TaNCl4* dissociation into TaCl4* and N* on the N-terminated ε-TaN(10-11) surface by rev-vdW-DF2 (remark: this method puts whole depositions too far uphill) → reaction energy with each species adsorbed separately -0.96 eV
bond-breaking step that turns adsorbed CH3CHO into adsorbed CH3CO plus hydrogen adatom on Ni/Si-terminated NiSi(111) by r2SCAN+rVV10//rev-vdW-DF2 (remark: not checked against measurements) → reaction energy with each species adsorbed separately -0.25 eV
CHCHO* fragmentation step giving HCO* + CH* on an Ru(0001) slab by optB88-vdW//rev-vdW-DF2 (remark: not checked against measurements) → reaction energy with each species adsorbed separately -0.13 eV
H-passivated GaN(0001), except at the reaction site, reaction C2H5* + H* → C2H6(g) (recombinative desorption) at two neighbouring top atoms (Ga-C2H5 and Ga-H), H coverage of 3/4 monolayer, surface supercell of 1.05 nm² by rev-vdW-DF2//r2SCAN+rVV10 (remark: not checked against measurements) → energy change of reaction, final state = separated products 1.99 eV, ΔE_r to the adsorbed product state, prior to desorption 1.65 eV, desorption energy of the volatile product 0.35 eV